Calculated properties

formula, space group, system, theory, remark, result
Rh(acac)3(ads) → Rh(CH3C(O)CHC(CH2)O)(acac)2(ads) + H(ads) on CO-precovered Rh(211) (5.6 CO/nm²), -, "1.78 nm² cell, acac: acetylacetonate", RPBE//rev-vdW-DF2, any barrier to entering the layer is left out, energy of the transition state relative to the gas-phase reactant 2.40 eV
the gas-phase oxidative addition W(CO)5 + HBr → WHBr(CO)5, -, -, transition-state theory with Eckart tunneling on PBE0-D3(BJ)//ωB97X-D3(BJ), "the same calculation in ωB97M-V missed its lab check on rates; in ωB97M-V at 300 °C it's limited by collisions, so only an upper bound; part of the path wasn't followed, so the barrier may be higher; overstated, as the saddle lies below the reactants; may be far slower at low pressure", "log10 of the rate constant in cm³ molecule⁻¹ s⁻¹ (100 °C, high-pressure limit) -9.6; log10 of the rate constant in cm³ molecule⁻¹ s⁻¹ (200 °C, high-pressure limit) -9.5; log10 of the rate constant in cm³ molecule⁻¹ s⁻¹ (300 °C, high-pressure limit) -9.5; log10 of the rate constant in cm³ molecule⁻¹ s⁻¹ (400 °C, high-pressure limit) -9.6"
alpha-Al2O3, No. 167, "Zr_Al–Mg_Al complex, charge +1, spin 1/2, about C1 symmetry, nucleus: Zr with 6 O at 1.98 to 2.18 Å, part of the defect, 4.33 Å from the atom with the most spin", PBEsol on HSE06 geometries, the isotropic part is numerically unsure by about 3 MHz; the isotropic part lacks core polarization, isotropic ⁹¹Zr hyperfine coupling a -0.32 MHz
the reaction AlH(CH3)2* → Al(CH3)2* + H* on Al-terminated Al3Ta(110) precovered with 8.6 CH3 per nm², -, 1.4 nm² cell, harmonic transition-state theory on rev-vdW-DF2, "this method missed its lab check on clean surfaces' barriers; an adsorbed state may be short-lived; the layer has a lower arrangement that the search missed; the layer rearranges into a higher form than its reference, and a lower one may exist", log10 of the forward rate constant in s⁻¹ (200 °C) -5.0; log10 of the forward rate constant in s⁻¹ (300 °C) -2.3; log10 of the forward rate constant in s⁻¹ (400 °C) -0.4
the reaction Al(CH3)2Cl* → Al(CH3)Cl* + CH3* on Al-terminated θ-CuAl2(001) precovered with 6.8 I per nm², -, 1.46 nm² cell, rev-vdW-DF2, "this method missed its lab check on clean surfaces' barriers; the saddle has no imaginary mode on a rigid slab; the surface itself rearranges; the layer rearranges into a higher form than its reference, and a lower one may exist; it binds differently on the clean surface", "energy of the transition state less that on the clean surface, both relative to the gas 1.77 eV"
amorphous 1:3:2 indium-gallium-zinc oxide, -, "Zn atom (bonded to 4 O; 3.26 Å from the defect) at an O vacancy (charge +2; the missing O was bonded to 1 In and 2 Ga; nearest metals Ga at 2.4 Å, In at 2.5 Å, Ga at 2.5 Å, Zn at 2.9 Å and Zn at 3.3 Å)", DFT-r2SCAN, "not checked against measurements; a learned potential made the glass; without the cell's charged background, about 0.2 eV higher per unit of positive charge; with the core hole its sign may differ", initial-state Zn 1s binding-energy shift (relative to its element's mean in the defect-free film) -0.31 eV; initial-state Zn 1s binding-energy shift (relative to the same atom without the defect) -0.17 eV
bixbyite In2O3, Ia-3, "C on O's site, net spin 0 μB at charge +6 and 1 μB at charge +5", DFT-r2SCAN, it has rearranged away from the named sites; one charge is never the lowest (negative U); an unsure charge correction; this method missed its lab check, transition level above valence band (+6/+5) 0.62 eV; transition level below conduction band (+6/+5) 1.05 eV
polar orthorhombic HfO2, No. 29, "O_i–O_i complex, charge +2, at a 3-fold site of O, C1 symmetry, local vibrational mode: the highest of 3, mainly a stretch of O-O", PBEsol at r²SCAN's lattice, "its lab check passed, but had no case like this", harmonic wavenumber 938 cm-1
clean MgO(100) slab, -, "ligand transfer O* + BBr3 → O-BBr2* + Br*, which hands Br to a top Mg atom (originally bonded to 5 O), surface unit cell of 1.41 nm²", r²SCAN+rVV10, the saddle may be that of another motion, Bader charge of the reacting Mg atom at the transition state 1.75 e; Bader charge of the reacting O atom at the transition state -1.72 e; Bader charge of the reacting B atom at the transition state 1.96 e; Bader charge of the reacting Br atom at the transition state -0.87 e
"single Zr atom on S-deficient freestanding monolayer 1T-SnS2, with a closest pair of S atoms removed from the top and bottom surfaces", -, -, r²SCAN+rVV10, not checked against measurements; a trap on the path costs more to leave, barrier to pass through the sheet from where it lands 1.72 eV
gas-phase dissociation SbH(tBu)2 → Sb(tBu)2 + H, -, -, CCSD(T)//ωB97X-D3(BJ), not checked against measurements, bond dissociation energy at 0 K 2.83 eV
4H-SiC (P63mc) with Mn on 2.78% of the Si sites (1.3×10²¹ cm⁻³), -, "periodic array of neutral dopants, site beside 4 C (quasi-cubic), at the undoped r2SCAN lattice, site symmetry 3m, no spin-orbit coupling", TASK on r²SCAN geometries, "not checked against measurements; another form is close in energy, and other methods may prefer it", shift on doping of the lowest level into which the valence band edge splits (majority spin) -0.130 eV; spectral weight of the lowest level into which the valence band edge splits (majority spin) 82 %; shift on doping of the second-lowest level into which the valence band edge splits (majority spin) 1.510 eV; spectral weight of the second-lowest level into which the valence band edge splits (majority spin) 13 %
the reaction PtCl2(CO)2* → PtCl(CO)2* + Cl* on Si-terminated PtSi(011) (axes b < a < c) precovered with 15.8 Si per nm², -, 1.58 nm² cell, harmonic transition-state theory on r²SCAN+rVV10//rev-vdW-DF2, "the same calculation in rev-vdW-DF2 missed its lab check on clean surfaces' barriers; the surface itself rearranges; an adsorbed state may be short-lived; the barrier may be too high, as the path starts above the reactants' lowest state; the saddle has no imaginary mode on a rigid slab; the search may have missed a lower arrangement of the layer; the saddle is mainly another motion than the bond's breaking; may be too fast, as any rise to the separated fragments isn't counted", log10 of the forward rate constant in s⁻¹ (200 °C) 10.1; log10 of the forward rate constant in s⁻¹ (300 °C) 10.7; log10 of the forward rate constant in s⁻¹ (400 °C) 11.2
non-crystalline In-Zn oxide of metal composition In:Zn = 5:1, -, "O atom (neighbours In at 2.12 Å (which has 5 O), In at 2.18 Å (5 O), In at 2.18 Å (6 O), In at 2.24 Å (6 O)), quenched sample no. 5, free of defects, convolved with a 1 eV broadening function, energies calibrated on the observed peak of ZnO", r²SCAN with a full core hole, not checked against measurements; a learned potential made the glass, peak cross-section of the O K-edge absorption (1st of 2 peaks) 1.12 Mb; peak cross-section of the O K-edge absorption (2nd of 2 peaks) 0.77 Mb
complexation reaction [Ru(OH)4(H2O)2] + H3PO4 ⇌ [Ru(H2PO4)(OH)3(H2O)2] + H2O in aqueous medium, -, "ligand, in any protonation state: phosphate", ωB97M-V/SMD//B3LYP-D4 with 12 explicit outer waters, "not checked against measurements, and ωB97M-V/SMD's mean absolute error on binding constants is 2.5 log units", log10 of the equilibrium constant at 25 °C 0.6; standard Gibbs energy of reaction at 25 °C -3.4 kJ/mol
HfZrO4, No. 7, "H_i–V_O complex, at an O site coordinated by 2 Hf and 1 Zr (mean distance 2.11 Å), magnetic moment 0 μB in charge state +3 and 1 μB in charge state +2", DD-r²SCAN, one charge is never the lowest (negative U); the pair isn't bound at some charges, transition level above valence band (+3/+2) 4.07 eV; transition level below conduction band (+3/+2) 2.26 eV
hydroxylated wz-ZnO(0001) at a bridging-OH density of 5.6 nm⁻², -, "reaction O-H* + SiCl4 → O-SiCl3* + HCl (first ligand exchange), 1.08 nm² surface cell", rev-vdW-DF2//r²SCAN+rVV10, r2SCAN+rVV10 missed its lab check on barriers; other bonds change too; the polar slab has an unscreened field; the products lie above the transition state; the saddle covers only part of the step, "overall barrier (largest rise from any state to a later one, desorption included) 1.25 eV"
gas-phase ligand exchange Nb((CH3)3CN)(N(CH3)2)3 + BCl3 → Nb((CH3)3CN)(N(CH3)2)2Cl + BCl2N(CH3)2, -, -, ωB97X-D3(BJ), -, Nb-N distance (reacting bond in the first reactant) 2.00 Å; Nb-N Mayer bond order (reacting bond in the first reactant) 0.85; Hirshfeld charge on the Nb in the first reactant 0.78 e; B-Cl distance (reacting bond in the second reactant) 1.74 Å; B-Cl Mayer bond order (reacting bond in the second reactant) 1.33; Hirshfeld charge on the B in the second reactant 0.16 e
the reaction Ru(Me-amd)2(CO)2* → Ru(CH3NC(CH3)NCH2)(Me-amd)(CO)2* + H* on Ru(10-15) precovered with 5.9 CH3 per nm², -, "1.69 nm² cell, Me-amd: N,N'-dimethylacetamidinate", rev-vdW-DF2, "the layer rearranges into a higher form than its reference, and a lower one may exist; the search may have missed a lower arrangement of the layer", C-H distance in the transition state (breaking bond) 1.57 Å; magnitude of the transition state's imaginary frequency (rigid slab) 1030 cm-1; net Bader charge on the adsorbate in the transition state -1.07 e; zero-point correction to the forward barrier -0.16 eV
clean (110) facet of GaSb, -, "etch step CH3F(g) → CH3 (on 1 Sb) + F (on 1 Ga) (CH3F breaking its C-F bond), 1.58 nm² supercell", r²SCAN+rVV10, -, "change in the cell's outward dipole (at the transition state, from the surface before the step) 0.07 e Å; change in the cell's outward dipole (with the products adsorbed, from the surface before the step) -0.07 e Å"
non-crystalline In-Zn oxide of metal composition In:Zn = 1:2, -, "O atom (bonded to 1 In and 3 Zn; 3.32 Å from the defect) at interstitial H (charge -1; as a hydroxyl; nearest metals Zn at 2.2 Å, Zn at 2.5 Å, Zn at 2.6 Å, In at 2.8 Å and In at 2.9 Å)", DFT-r2SCAN, "not checked against measurements; a learned potential made the glass; it may ionize in a larger cell; metals trap two of the electrons, and in HSE06 such forms are almost never as stable as charge +1; without the cell's charged background, about 0.2 eV higher per unit of positive charge; with the core hole its sign may differ", initial-state O 1s binding-energy shift (relative to its element's mean in the defect-free film) 0.18 eV; initial-state O 1s binding-energy shift (relative to the same atom without the defect) -0.33 eV
"cleavage of Si(SiH3)2(OH)-H at the Si-H bond by F⁻ in the presence of NH4⁺ in aqueous solution, as a model of silicon", -, "3 additional explicit water molecules, 1 M preassociated etchant, associative pathway", ωB97M-V/SMD//B3LYP-D4, this method missed its lab check, "Gibbs energy barrier at 25 °C (largest rise from the reactants or any minimum reached first) 70.9 kJ/mol; log10 of the Eyring rate per bond in s⁻¹ (25 °C, 1 mol/L of preassociated etchant) 0.4"
substitutional Si on Ta sites at the (10-11) twin boundary of WC-type TaN, -, "substitutional at the most compressed Ta site, one solute per 0.90 nm²", DFT-r2SCAN, not checked against measurements, segregation energy from a substitutional site in bulk TaN (negative if bound) -0.02 eV
gaseous CuO2, -, name: copper dioxide, G0W0@ωB97X-D3(BJ)//ωB97X-D3(BJ), not checked against measurements; a ground state's spin is unsure, "binding energy of occupied level 7 (counted from the highest, with levels of like energy grouped) 12.9 eV; binding energy of occupied level 8 (counted from the highest, with levels of like energy grouped) 13.4 eV; binding energy of occupied level 9 (counted from the highest, with levels of like energy grouped) 13.5 eV; binding energy of occupied level 10 (counted from the highest, with levels of like energy grouped) 13.6 eV; binding energy of occupied level 11 (counted from the highest, with levels of like energy grouped) 14.2 eV; binding energy of occupied level 12 (counted from the highest, with levels of like energy grouped) 14.9 eV"
bilayer of H-MoSTe (Te-Mo-S from the bottom) on MoSe2 sliding from AbA BcB to AbA CaC stacking, -, "stacking listed bottom to top, anions in uppercase, layers strained to a common in-plane lattice constant", r²SCAN+rVV10, not checked against measurements, lattice constant 3.325 Å; biaxial strain of the MoSe2 layer 0.69 %; biaxial strain of the H-MoSTe (Te-Mo-S from the bottom) layer -0.73 %; magnitude of the electrostatic potential step across a lone H-MoSTe layer on this lattice 1.536 V; change in the electrostatic potential step (vacuum above minus below) 71.9 mV; switchable 2D polarization (half the magnitude of the change in the vertical dipole per area) 0.318 pC/m
zinc-blende InP, F-43m, "interstitial In, net spin 0 μB at charge +3 and 1 μB at charge +2", HISS, -, mass-weighted displacement ΔQ between the charge states (+3/+2) 1.45 amu^½ Å; largest displacement of an atom between the charge states (+3/+2) 0.06 Å
an extra Mo atom in amorphous GeSe, -, mean over cells' lowest sites, r²SCAN+rVV10 on r²SCAN geometries, not checked against measurements; a learned potential made the glass; charge or spin leaves the guest in some cells; inside a band, transition level above valence band (+5/+4) -0.24 eV; transition level above valence band (+4/+3) -0.17 eV
β-Si3N4(0001) with NH2 and NH coverages of 6.0 and 6.0 nm⁻², -, "band of the C-C stretch of CH3 bonded to C (mixed with the Si-N stretch of NH bonded to Hf and Si; N-C stretch of CH2 bonded to C and N; the lower in wavenumber of 2 such; one mode per cell) at the reacting site before the step N-Hf(NH2)(NEtMe)2* + NH3 → N-Hf(NH2)2(NEtMe)* + HNEtMe (earlier: Hf(NEtMe)4 binds at N-H and loses NEtMe as HNEtMe, then NH3 replaces the grafted group's NEtMe with NH2, releasing HNEtMe), 1.5 nm² supercell", r²SCAN+rVV10, -, mean length of the stretching bonds 1.530 Å; Cartesian force constant between the bond's two atoms (along the bond) 16.8 eV/Å²; share of the named motion in the band 26 %
ZnSnO3 in non-crystalline form, -, "reaction Zn-O + HF → Zn-F + H-O of one molecule with one Zn-O bond, at a typical 1.99 Å Zn–O bond (attacked Zn with CN = 4 to O, leaving O bound to 4 Zn, angles 90°, 109° and 113° to the bond), final state", r²SCAN+rVV10, a learned potential made the glass; other bonds change too; the molecule falls apart with no barrier, distance from the attacked Zn to the leaving O 3.27 Å; distance from the attacked Zn to the molecule's F 2.01 Å; distance from the molecule's F to the transferred H 3.27 Å; distance from the leaving O to the transferred H 0.97 Å
gaseous GaH2(OEt), -, name: ethoxodihydridogallium, binary-encounter-Bethe (BEB) theory on G0W0 levels//ωB97X-D3(BJ), not checked against measurements, total electron-impact ionization cross section at 100 eV 11.3 Å²; total electron-impact ionization cross section at 200 eV 9.33 Å²; total electron-impact ionization cross section at 500 eV 5.77 Å²; total electron-impact ionization cross section at 1000 eV 3.62 Å²
amorphous In-Ga-Zn oxide (In:Ga:Zn = 2:3:1), -, "In atom (bonded to 6 O; 3.66 Å from the defect) at interstitial H (charge -1; as a hydroxyl; nearest metals Ga at 2.5 Å, In at 2.7 Å, In at 2.8 Å, In at 3.0 Å and Ga at 3.0 Å)", HSE06 on r²SCAN geometries, "such values missed their lab check, which had only other elements; a learned potential made the glass; it may ionize in a larger cell; metals trap two of the electrons, and in HSE06 such forms are almost never as stable as charge +1", quadrupole coupling C_Q of ¹¹⁵In -166 MHz
rutile TiO2, No. 136, "Pd_Ti, charge state +2, S = 1, approximately Cs symmetry", PBEsol on HSE06 geometries, "a lower, rearranged state exists", net spin on all the O atoms 1.87 electrons; net spin on all the Pd atoms 0.26 electrons; net spin on all the Ti atoms -0.13 electrons